With r2SCAN meta-GGA, we obtain for Hf2ReRh [Fm-3m] an Im ε_inter at ħω = 0.5 eV of 77, an Im ε_inter at ħω = 0.75 eV of 55, an Im ε_inter at ħω = 1 eV of 36, an Im ε_inter at ħω = 1.25 eV of 32, an Im ε_inter at ħω = 1.5 eV of 36 and an Im ε_inter at ħω = 2 eV of 24. Calculations on ScZr2Al [P4/mmm, tetragonal] with r2SCAN meta-GGA yield an Im ε_inter at ħω = 3 eV of 11 and an Im ε_inter at ħω = 5 eV of 5.7. Calculations on dinickel phosphide [Fm-3m, cubic] with r2SCAN meta-GGA yield an Im ε_inter at ħω = 3 eV of 9.1 and an Im ε_inter at ħω = 5 eV of 5.6. Calculations on ScZnSn2 [P4/mmm] with r2SCAN meta-GGA yield an Im ε_inter at ħω = 0.5 eV of 95, an Im ε_inter at ħω = 0.75 eV of 66, an Im ε_inter at ħω = 1 eV of 39, an Im ε_inter at ħω = 1.25 eV of 29, an Im ε_inter at ħω = 1.5 eV of 27 and an Im ε_inter at ħω = 2 eV of 21. Calculations on CdBiSb [P-1, triclinic] with r2SCAN+rVV10 yield an Im ε_inter at ħω = 3 eV of 16 and an Im ε_inter at ħω = 5 eV of 4.3. Calculations on Ag6InO8Cl [Fm-3m, cubic] with r2SCAN meta-GGA yield an Im ε_inter at ħω = 3 eV of 5.1 and an Im ε_inter at ħω = 5 eV of 3.2. Calculations on La3MgCo [Pm-3m, cubic] with r2SCAN meta-GGA yield an Im ε_inter at ħω = 0.5 eV of 82, an Im ε_inter at ħω = 0.75 eV of 34, an Im ε_inter at ħω = 1 eV of 26, an Im ε_inter at ħω = 1.25 eV of 24, an Im ε_inter at ħω = 1.5 eV of 17 and an Im ε_inter at ħω = 2 eV of 15. Calculations on BaRuZn2In [P4/mmm, tetragonal] with r2SCAN meta-GGA yield an Im ε_inter at ħω = 3 eV of 8.1 and an Im ε_inter at ħω = 5 eV of 7.7. Calculations on Hf4CTe5 [C2/m, monoclinic] with r2SCAN meta-GGA yield an Im ε_inter at ħω = 0.5 eV of 20, an Im ε_inter at ħω = 0.75 eV of 18, an Im ε_inter at ħω = 1 eV of 13, an Im ε_inter at ħω = 1.25 eV of 8.9, an Im ε_inter at ħω = 1.5 eV of 7.5 and an Im ε_inter at ħω = 2 eV of 8.1. Calculations on ordered SrZn2Sn1.5Ge0.5 [P-4m2, tetragonal] with r2SCAN meta-GGA yield an Im ε_inter at ħω = 3 eV of 21 and an Im ε_inter at ħω = 5 eV of 5.1. Calculations on Ag4InGa2 [Cmmm] with r2SCAN meta-GGA yield an Im ε_inter at ħω = 0.5 eV of 61, an Im ε_inter at ħω = 0.75 eV of 40, an Im ε_inter at ħω = 1 eV of 34, an Im ε_inter at ħω = 1.25 eV of 36, an Im ε_inter at ħω = 1.5 eV of 27 and an Im ε_inter at ħω = 2 eV of 18. Calculations on NaIrAs [P4/nmm, tetragonal] with r2SCAN meta-GGA yield an Im ε_inter at ħω = 0.5 eV of 1.3, an Im ε_inter at ħω = 0.75 eV of 3.1, an Im ε_inter at ħω = 1 eV of 9.5, an Im ε_inter at ħω = 1.25 eV of 14, an Im ε_inter at ħω = 1.5 eV of 9.2 and an Im ε_inter at ħω = 2 eV of 9.0. Calculations on Mg4Ag2In3 [P-1] with r2SCAN meta-GGA yield an Im ε_inter at ħω = 0.5 eV of 115, an Im ε_inter at ħω = 0.75 eV of 72, an Im ε_inter at ħω = 1 eV of 50, an Im ε_inter at ħω = 1.25 eV of 36, an Im ε_inter at ħω = 1.5 eV of 26 and an Im ε_inter at ħω = 2 eV of 23. Calculations on WRh2Ir [Cmcm] with r2SCAN meta-GGA yield an Im ε_inter at ħω = 3 eV of 44 and an Im ε_inter at ħω = 5 eV of 11. Calculations on Ca2Zn6Sn [P-3m1, trigonal] with r2SCAN meta-GGA yield an Im ε_inter at ħω = 0.5 eV of 75, an Im ε_inter at ħω = 0.75 eV of 71, an Im ε_inter at ħω = 1 eV of 60, an Im ε_inter at ħω = 1.25 eV of 52, an Im ε_inter at ħω = 1.5 eV of 40 and an Im ε_inter at ħω = 2 eV of 19. With r2SCAN meta-GGA, we obtain for Mg3PtN [Pm-3m, cubic] an Im ε_inter at ħω = 3 eV of 9.6 and an Im ε_inter at ħω = 5 eV of 4.8.